1. CO/Re(0001), clean surface, not dissociated, surface concentration 0.95E14 cm-2: r2SCAN+rVV10 deformation energy of the surface 0.11 eV, deformation energy of the adsorbate 0.22 eV, interaction energy of the deformed adsorbate and surface -2.49 eV, nonlocal dispersion term of the adsorption energy -0.19 eV, zero-point energy change on adsorption 0.03 eV, highest harmonic wavenumber of the adsorbate 1714 cm-1
2. EtSH adsorbed on bare amorphous HfO2, not dissociated, surface concentration 0.84E14 cm-2: r2SCAN+rVV10 (remark: one small patch, and a learned potential made the glass; at best metastable, as a reacted form is lower in r2SCAN+rVV10) deformation energy of the surface 0.30 eV, deformation energy of the adsorbate 0.10 eV, interaction energy of the deformed adsorbate and surface -1.95 eV, nonlocal dispersion term of the adsorption energy -0.36 eV